| formula | system | functional | remark | result |
|---|---|---|---|---|
| an O vacancy near the interface of amorphous HfO2 on amorphous Al2O3 | 5.2 Å into the amorphous HfO2 from interface 2, at a site bonded to 4 Hf | hybrid DFT (HSE06) | one site in one model; the glass itself may hold the carrier; this method missed its lab check | transition level above valence band of amorphous HfO2 (0/-1) 4.87 eV; transition level below conduction band of amorphous HfO2 (0/-1) 0.68 eV; transition level above valence band of amorphous Al2O3 (0/-1) 4.61 eV; transition level below conduction band of amorphous Al2O3 (0/-1) 0.83 eV; transition level above valence band of amorphous HfO2 (-1/-2) 5.18 eV; transition level below conduction band of amorphous HfO2 (-1/-2) 0.37 eV |
| COH* dissociation into OH* and C* on Rh(111) with 6.0 preadsorbed O atoms per nm² | 1.01 nm² cell | RPBE//rev-vdW-DF2 | - | activation barrier from the adsorbed reactant 2.11 eV; reverse activation barrier from the separately adsorbed products 0.81 eV; energy of the transition state less that on the clean surface, both relative to the gas 0.54 eV |